compound & system & method & remark & equilibrium charge state with EF = E_VBM of GaN [e] & stable charge state for the Fermi level at the GaN conduction band minimum [e] \\
\hline
an N vacancy near the interface of SiO2 on GaN(1-100) & 0.5 Å into the GaN from interface 1, at a site bonded to 3 Ga + 1 Si & HSE06 hybrid DFT & one site in one model; shallow levels aren't counted; the defect moves or rebonds away from this site; includes a wider rearrangement of the stack; the carrier is trapped on other atoms nearby & 3 & -1 \\
N dangling bond (backed by two Si) near the interface of Si₃N₄ on the polar faces of GaN & amorphous Si₃N₄ on GaN(0001) (Ga face), interface no. 1, 5.3 Å from the interface into the Si₃N₄ & TASK & one site in one model; shallow levels aren't counted & 1 & -1 \\